First-principles data

| compound | space group | system | experiment | functional | result |
|---|---|---|---|---|---|
| FeCoSb | F-43m, no. 216 | - | - | DFT-r2SCAN | calculated density 8.15 g/cm3; energy relative to competing phases 139 meV/atom; cohesive energy Ec 4.01 eV/atom; N(EF) 0.21 per eV per atom |
| BaSiC3 | R-3m, no. 166 | - | - | DFT-r2SCAN | calculated density 4.10 g/cm3; energy relative to competing phases 15 meV/atom; cohesive energy Ec 6.15 eV/atom; N(EF) 0.30 per eV per atom |
| Hf12Mo4N15 | P4/mmm | - | - | DFT-r2SCAN | calculated density 12.67 g/cm3; energy relative to competing phases 105 meV/atom; cohesive energy Ec 7.05 eV/atom; N(EF) 0.32 per eV per atom |
| Cs3C14 | C2/m, no. 12 | - | - | r2SCAN+rVV10 | calculated density 4.27 g/cm3; cohesive energy Ec 6.53 eV/atom; N(EF) 0.237 per eV per atom |
| ordered BaTe0.5Se2.5 | Cmm2, no. 35 | - | - | DFT-r2SCAN | calculated density 5.56 g/cm3; energy relative to competing phases 8 meV/atom; cohesive energy Ec 3.62 eV/atom |
| Zr2Pb | P6_3/mmc, no. 194 | - | - | DFT-r2SCAN | calculated density 9.43 g/cm3; energy relative to competing phases 32 meV/atom; cohesive energy Ec 5.04 eV/atom; N(EF) 0.33 per eV per atom |
| Ta2WC3 | P-6m2 | - | - | DFT-r2SCAN | calculated density 14.77 g/cm3; energy relative to competing phases 76 meV/atom; cohesive energy Ec 8.23 eV/atom; N(EF) 0.13 per eV per atom |
| ordered Hf0.5Ti0.5VSi | Pmma, no. 51 | - | - | DFT-r2SCAN | calculated density 7.03 g/cm3; energy relative to competing phases 17 meV/atom; cohesive energy Ec 5.69 eV/atom; N(EF) 0.46 per eV per atom |
| Ba8Al10O5(BO3)12 | P-1, no. 2 | - | - | DFT-r2SCAN | calculated density 3.85 g/cm3; energy relative to competing phases -5 meV/atom; cohesive energy Ec 6.50 eV/atom |
| Ti2VCrBC3 | Cmcm | - | - | DFT-r2SCAN | calculated density 5.43 g/cm3; energy relative to competing phases 29 meV/atom; cohesive energy Ec 6.55 eV/atom; N(EF) 0.29 per eV per atom |
| Zn24S23 | Pm, no. 6 | - | - | DFT-r2SCAN | calculated density 4.17 g/cm3; energy relative to competing phases 33 meV/atom; cohesive energy Ec 3.13 eV/atom |
| CaSc2O4 | Cmcm, no. 63 | - | CaSc2O4 (Pnma): density 3.89 g/cm³ | DFT-r2SCAN | calculated density 3.89 g/cm3; energy relative to competing phases 16 meV/atom; cohesive energy Ec 6.75 eV/atom |
| CsTi3InBi4 | P6/mmm, no. 191 | - | - | r2SCAN+rVV10 | calculated density 7.42 g/cm3; energy relative to competing phases 50 meV/atom; cohesive energy Ec 3.48 eV/atom; N(EF) 0.34 per eV per atom |
| LaSb3S6 | Pc, no. 7 | - | - | r2SCAN+D4 | calculated density 4.61 g/cm3; energy relative to competing phases 39 meV/atom |
| SrHf12C3N12 | C2/m | - | - | DFT-r2SCAN | calculated density 10.48 g/cm3; cohesive energy Ec 7.35 eV/atom; N(EF) 0.089 per eV per atom |
| ScZr5O6 | P-62m | - | - | DFT-r2SCAN | calculated density 6.45 g/cm3; cohesive energy Ec 7.02 eV/atom; N(EF) 0.259 per eV per atom |
| Ba3Nb2O8 | R-3, no. 148 | - | - | DFT-r2SCAN | calculated density 5.31 g/cm3; cohesive energy Ec 6.37 eV/atom |
| AgBe4SbO7 | P6_3mc, no. 186 | - | - | DFT-r2SCAN | calculated density 5.47 g/cm3; energy relative to competing phases -13 meV/atom; cohesive energy Ec 5.40 eV/atom |
| Ba3NiTa2O9 | P-3m1 | - | density 8.017 g/cm³ (1:2 ordered hexagonal perovskite, theoretical density from lattice parameters) | r2SCAN+U | calculated density 7.95 g/cm3; energy relative to competing phases -55 meV/atom |
| U8Al23 | P4/mmm, no. 123 | spin polarization neglected | - | DFT-r2SCAN | calculated density 7.01 g/cm3; cohesive energy Ec 4.08 eV/atom; N(EF) 1.759 per eV per atom |
| Ni15Zn12Al2As2 | P2/m, no. 10 | - | - | DFT-r2SCAN | calculated density 8.36 g/cm3; energy relative to competing phases 37 meV/atom; cohesive energy Ec 3.51 eV/atom; N(EF) 0.49 per eV per atom |
| Mo4S35 | P-1 | - | - | r2SCAN+D4 | calculated density 2.91 g/cm3; energy relative to competing phases 39 meV/atom |
| Dy15AsO24 | R3, no. 146 | - | - | DFT-r2SCAN | calculated density 8.09 g/cm3; energy relative to competing phases 44 meV/atom |
| LuNi5 | P6/mmm | - | - | DFT-r2SCAN | calculated density 10.04 g/cm3; energy relative to competing phases -15 meV/atom; cohesive energy Ec 4.90 eV/atom; N(EF) 0.72 per eV per atom |
| NaBi2 | P-42_1m, no. 113 | - | - | r2SCAN+rVV10 | calculated density 7.11 g/cm3; energy relative to competing phases 125 meV/atom; cohesive energy Ec 2.21 eV/atom; N(EF) 0.48 per eV per atom |
| Li2ZnSnSe2S2 | Pc, no. 7 | - | - | DFT-r2SCAN | calculated density 3.77 g/cm3; energy relative to competing phases 2 meV/atom; cohesive energy Ec 3.36 eV/atom |
| EuIn11Ge6Te35I | P1 | - | - | r2SCAN+rVV10 | calculated density 5.14 g/cm3; energy relative to competing phases 139 meV/atom; cohesive energy Ec 2.88 eV/atom |
| Ba31O30(OH)Br | P1 | - | - | DFT-r2SCAN | calculated density 5.83 g/cm3; energy relative to competing phases 24 meV/atom; cohesive energy Ec 5.12 eV/atom |
| Ag2Al4AsPS4 | Pmc21 | - | - | DFT-r2SCAN | calculated density 3.60 g/cm3; energy relative to competing phases 35 meV/atom; cohesive energy Ec 4.00 eV/atom |
| Re4CN | P-6m2 | - | - | DFT-PBEsol | calculated density 18.81 g/cm3; energy relative to competing phases 8 meV/atom; N(EF) 0.28 per eV per atom |
| Sr2Th3Sn3C | P63/mcm | - | - | DFT-r2SCAN | calculated density 7.87 g/cm3; energy relative to competing phases 24 meV/atom; cohesive energy Ec 4.97 eV/atom; N(EF) 0.11 per eV per atom |
| TiPt5Ga | P4/mmm, no. 123 | - | - | DFT-r2SCAN | calculated density 16.53 g/cm3; energy relative to competing phases -11 meV/atom; cohesive energy Ec 5.91 eV/atom; N(EF) 0.34 per eV per atom |